Calculated properties

| formula | space group | system | method | result |
|---|---|---|---|---|
| NbPd2Zn3 | P4mm | - | HSE06 hybrid DFT | density of states within about 0.2 eV of the Fermi level 0.345 states/eV per atom |
| AlFeRh2 | P4/mmm | - | v2-sregTM | density of states within about 0.2 eV of the Fermi level 0.514 states/eV per atom; mean Fermi velocity 2.880 10⁵ m/s; spin polarisation near the Fermi level -66.01 %; largest spin moment on one atom 3.141 μB |
| AgLa2Y | P4mm | fixed MgLa2Y cell | r2SCAN meta-GGA | density of states within about 0.2 eV of the Fermi level 1.390 states/eV per atom; mean Fermi velocity 2.781 10⁵ m/s; Drude plasma energy (mean over directions) 3.663 eV; Drude plasma energy (in the basal plane) 3.893 eV; Drude plasma energy (along c) 3.151 eV; resistivity times mean free path, ρλ (mean over directions) 13.25 10⁻¹⁶ Ω m² |
| Ba3CaN2O | P4/mmm | - | DFT (PBEsol) | density of states within about 0.2 eV of the Fermi level 0.817 states/eV per atom |
| Ta3Ru | Pm-3n | on the lattice of Mo3Ru | DFT (PBEsol) | density of states within about 0.2 eV of the Fermi level 0.590 states/eV per atom |
| IrCuAl3 | I4mm | - | optB88-vdW | density of states within about 0.2 eV of the Fermi level 0.371 states/eV per atom |
| Nb2RhTa | P4/mmm | - | rev-vdW-DF2 | density of states within about 0.2 eV of the Fermi level 0.923 states/eV per atom; mean Fermi velocity 3.633 10⁵ m/s |
| NiRh5 | P4/mmm | ε_[001] = -1%, uniaxial | HSE06 hybrid DFT | density of states within about 0.2 eV of the Fermi level 0.838 states/eV per atom; energy relative to the unstrained cell 1.129 meV/atom; uniaxial stress, positive in tension -2.826 GPa |